{"formula": "WB", "sg": "C2/c, no. 15", "case": "Ir incorporated on the W sublattice (IrW), 1-in-14 replacement", "xc": "hybrid DFT (HSE06)", "substitution energy [eV]": 1.3}
{"formula": "Zr3AlN", "sg": "Cmcm, no. 63", "case": "Ta incorporated on the Zr sublattice (TaZr) (14-fold site), 1-in-18 replacement", "xc": "optB88-vdW", "remark": "doubtful: it includes the strain energy of another functional's geometry", "substitution energy [eV]": 0.8}
{"formula": "SrIn2SnO6", "sg": "R3, no. 146", "case": "Ga incorporated on the Sn sublattice (GaSn), 1-in-4 replacement", "xc": "PBEsol+D3(BJ)", "remark": "doubtful: it includes the strain energy of another functional's geometry", "substitution energy [eV]": 2.2}
{"formula": "Ga3AlPSb3", "sg": "Amm2", "case": "Se substituting for Sb (next to 4 Ga), 1 in 12", "xc": "r2SCAN+SOC", "remark": "doubtful", "substitution energy [eV]": -0.2}
{"formula": "Sc2MnGe2", "sg": "P4/mbm", "case": "Cu substituting for Mn, 1 in 6", "xc": "r2SCAN+rVV10", "remark": "not the ground state", "substitution energy [eV]": 0.4}
{"formula": "Co2AuSe4", "sg": "I41/amd, no. 141", "case": "Te incorporated on the Se sublattice (TeSe), 1-in-16 replacement", "xc": "SG4", "remark": "doubtful: it includes the strain energy of another functional's geometry", "substitution energy [eV]": 0.3}
{"formula": "MgLaNi2As2", "sg": "C2/m, no. 12", "case": "In incorporated on the Mg sublattice (InMg), 1-in-4 replacement", "xc": "DFT (PBEsol)", "substitution energy [eV]": 1.3}
{"formula": "Ba3Sn2O7", "sg": "Cmmm, no. 65", "case": "S incorporated on the O sublattice (SO) (site 4 of 4), 1-in-14 replacement", "xc": "DFT-LDA", "remark": "doubtful: it includes the strain energy of another functional's geometry", "substitution energy [eV]": 1.8}
{"formula": "Sr2AlNbO6", "sg": "Fm-3m, no. 225", "case": "Cd incorporated on the Nb sublattice (CdNb), 1-in-4 replacement", "xc": "hybrid DFT (HSE06)", "remark": "doubtful: it includes the strain energy of another functional's geometry", "substitution energy [eV]": 14.3}
{"formula": "KN2O2SF5", "sg": "P21/m, no. 11", "case": "P incorporated on the N sublattice (PN) (2-fold site), 1-in-8 replacement", "xc": "PET-OMAD-S+D3(BJ) (machine-learned potential)", "substitution energy [eV]": 0.5}
{"formula": "Ti3Ni4Si4", "sg": "C2/m, no. 12", "case": "Zr incorporated on the Ti sublattice (ZrTi) (6-fold site), 1-in-9 replacement", "xc": "MACE-MPA-0 (machine-learned potential)", "substitution energy [eV]": -0.8}
{"formula": "WSTe", "sg": "P-6m2, no. 187", "case": "P incorporated on the Te sublattice (PTe), 1-in-8 replacement", "xc": "r2SCAN+D3(BJ)-ATM", "substitution energy [eV]": 0.1}
{"formula": "Heusler MnCo2Si", "sg": "Fm-3m", "case": "As substituting for Si, 1 in 8", "xc": "AM05", "remark": "doubtful: it includes the strain energy of another functional's geometry", "substitution energy [eV]": 1.3}
{"formula": "Nb5WC3", "sg": "P3m1, no. 156", "case": "vanadium incorporated on the W sublattice, 1-in-4 replacement", "xc": "DFT (PBEsol)", "substitution energy [eV]": -0.4}
{"formula": "CaRhAl5", "sg": "P4/mmm, no. 123", "case": "Na incorporated on the Ca sublattice (NaCa), 1-in-4 replacement", "xc": "WC", "remark": "doubtful: it includes the strain energy of another functional's geometry", "substitution energy [eV]": 1.7}
{"formula": "WCo5", "sg": "P-62m, no. 189", "case": "Ta incorporated on the W sublattice (TaW), 1-in-6 replacement", "xc": "DFT (PBEsol)", "substitution energy [eV]": -0.4}
{"formula": "CdHg2SeO6", "sg": "P-1, no. 2", "case": "Cl incorporated on the O sublattice (ClO) (site 1 of 6), 1-in-24 replacement", "xc": "hybrid DFT (HSE06)", "substitution energy [eV]": 1.8}
{"formula": "TiMoSiGe", "sg": "Pmm2, no. 25", "case": "Al incorporated on the Ge sublattice (AlGe), 1-in-8 replacement", "xc": "PET-OMat-S (machine-learned potential)", "substitution energy [eV]": 0.1}
{"formula": "rock-salt HfC", "sg": "Fm-3m", "case": "Pt substituting for Hf, 1 in 16", "xc": "optPBE-vdW", "substitution energy [eV]": 5.0}
{"formula": "MgNiZn11", "sg": "P-1, no. 2", "case": "Co incorporated on the Zn sublattice (CoZn) (next to 10 Zn), 1-in-22 replacement", "xc": "DFT (r2SCAN)", "remark": "doubtful", "substitution energy [eV]": -0.3}
{"formula": "Ti2PtPdGa2", "sg": "P-6m2", "case": "Al substituting for Ga (next to 3 Pd, 2 Pt and 6 Ti), 1 in 12", "xc": "DFT (r2SCAN)", "substitution energy [eV]": -0.2}
{"formula": "LiSrP", "sg": "P-6m2, no. 187", "case": "Lu incorporated on the Sr sublattice (LuSr), 1-in-8 replacement", "xc": "DFT (PBEsol)", "remark": "doubtful", "substitution energy [eV]": 0.5}
{"formula": "TiRhPdCu", "sg": "Pmmm, no. 47", "case": "Ta incorporated on the Ti sublattice (TaTi), 1-in-8 replacement", "xc": "AM05", "remark": "doubtful: it includes the strain energy of another functional's geometry", "substitution energy [eV]": 1.0}
{"formula": "bixbyite In2O3", "sg": "Ia-3, no. 206", "case": "Ca incorporated on the In sublattice (CaIn) (site 1 of 2), 1-in-16 replacement", "xc": "DFT (PBEsol)", "substitution energy [eV]": -0.9}
{"formula": "La3Ir8In", "sg": "R3m, no. 160", "case": "Ge incorporated on the In sublattice (GeIn), 1-in-4 replacement", "xc": "MS-B86bl", "remark": "doubtful: it includes the strain energy of another functional's geometry", "substitution energy [eV]": 0.3}
{"formula": "Pd3Se4", "sg": "I41/amd, no. 141", "case": "Te incorporated on the Se sublattice (TeSe), 1-in-16 replacement", "xc": "hybrid DFT (HSE06)", "substitution energy [eV]": -0.1}
{"formula": "Cu7In6", "sg": "R-3m", "case": "Hg substituting for In (16-fold site), 1 in 24", "xc": "DFT (PBEsol)", "substitution energy [eV]": 0.1}
{"formula": "OsClBr3", "sg": "Cc, no. 9", "case": "Fe incorporated on the Os sublattice (FeOs), 1-in-6 replacement", "xc": "r2SCAN+rVV10", "substitution energy [eV]": -2.0}
{"formula": "Nb3Rh", "sg": "Pm-3n", "case": "Co substituting for Nb, 1 in 24", "xc": "DFT (r2SCAN)", "substitution energy [eV]": 1.1}
{"formula": "V6GeSb", "sg": "Pm-3", "case": "Si substituting for Sb, 1 in 4", "xc": "hybrid DFT (HSE06)", "substitution energy [eV]": -0.9}
{"formula": "LaAg6Al2", "sg": "P4/mmm", "case": "Ge substituting for Al, 1 in 8", "xc": "hybrid DFT (HSE06)", "substitution energy [eV]": -0.4}
{"formula": "Ca2PdNi3As4", "sg": "P-4m2, no. 115", "case": "In incorporated on the Pd sublattice (InPd), 1-in-4 replacement", "xc": "AM05", "remark": "doubtful: it includes the strain energy of another functional's geometry", "substitution energy [eV]": 1.2}